According to r²SCAN, CaBi2O5 (P21/c) has a V/N of 18.3 Å^3/atom.

According to r²SCAN, monoclinic Li4ZnH6 (No. 9) has a computed bandgap of 4.63 eV.

At the r²SCAN+U level, cubic BaMn3Cr4O12 (No. 204) shows a magnetic moment per atom of 1.15 μB per atom.

At the r²SCAN+U+rVV10 level, orthorhombic NiPt(NH3)4(C2O4)2·4H2O (No. 23) shows a formation energy per atom of -0.89 eV/atom.

At the r²SCAN level, monoclinic Sr2Cu2In (No. 15) shows an absolute value of eQV_zz/h at the copper nucleus of 31.4 MHz, a highest ν_NQR(Cu) of 15.8 MHz, an indium electric field gradient (Vzz) of -1.82 ×10²¹ V/m², a quadrupole asymmetry parameter for indium of 0.94, an absolute value of eQV_zz/h at the indium nucleus of 33.9 MHz and a highest ν_NQR(In) of 5.23 MHz.

According to HSE06, triclinic Ni2RuSe4 (No. 2) has a computed bandgap of 0.00 eV.

At the r²SCAN level, SrMgGa2Al (I-4m2) shows a bulk elastic modulus of 54 GPa.

According to r²SCAN shifted to the HSE06 gap, GdYO2(OH)2 (Pm) has a refractive index n (λ → ∞) of 1.85, a high-frequency dielectric constant of 3.43, a refractive index at 589 nm of 1.88, a long-wavelength Δn of 0.049, a birefringence at a wavelength of 589 nm of 0.051 and an Abbe's number of 49.